DFT results

When gaseous PN (name: phosphorus mononitride) is calculated with ωB97M-V//ωB97X-D3(BJ), the P(3p) character of the attached electron's orbital at the anion's equilibrium geometry is 54 %, the N(2p) character of the attached electron's orbital at the anion's equilibrium geometry is 35 %, the fraction of the excess-electron orbital not spanned by the occupied free-atom shells at the anion equilibrium geometry is 11 % and the √⟨r²⟩ of the excess-electron orbital at the anion's equilibrium structure is 2.0 angstrom.
When gaseous PO (name: phosphorus monoxide) is calculated with ωB97M-V//ωB97X-D3(BJ), the P(3p) character of the attached electron's orbital at the anion's equilibrium geometry is 72 %, the O(2p) character of the attached electron's orbital at the anion's equilibrium geometry is 23 %, the fraction of the excess-electron orbital not spanned by the occupied free-atom shells at the anion equilibrium geometry is 5 % and the √⟨r²⟩ of the excess-electron orbital at the anion's equilibrium structure is 1.8 angstrom.